Formula & Space group & System & Theory & Remark & Overall reaction energy per atom removed [eV] \\
\hline
β-ZrF$_4$ (100) facet & - & reaction Zr* + 4 F* + C2H6(g) → Zr vacancy + ZrF3(C2H5)(g) + HF(g) at a top Zr atom (originally bonded to 6 F), 1.54 nm² slab cell & r²SCAN+rVV10 & this method missed its lab check on which materials etch & 5.89 \\
HfF$_4$ (100) with one HfF$_4$ unit added & - & reaction Hf* + 4 F* + 2 Al(CH3)3(g) → HfF2(CH3)2(g) + 2 AlF(CH3)2(g) at the added Hf atom (originally bonded to 6 F), 1.52 nm² slab cell & HSE06-D3(BJ)//r²SCAN+rVV10 & r2SCAN+rVV10 missed its lab check on which materials etch & 2.06 \\
bulk solid phase of LaF$_3$ & P-3c1 & etch reaction LaF3(s) + HCl(g) → LaF2Cl(g) + HF(g) & RPBE//r²SCAN+rVV10 & only r2SCAN+rVV10 has a lab check's verdict & 2.44 \\
(0001) surface of fluorinated α-Al$_2$O$_3$, 15.3 F atoms/nm² & - & reaction Al* + 3 F* + 2 H(Me2amd)(g) → Al vacancy + AlF(Me2amd)2(g) + 2 HF(g) (Me2amd = N,N'-dimethylacetamidinate) at a top Al atom (originally bonded to 3 O and 3 F), 1.37 nm² slab cell & rev-vdW-DF2//r²SCAN+rVV10 & r2SCAN+rVV10 missed its lab check on which materials etch & 4.25 \\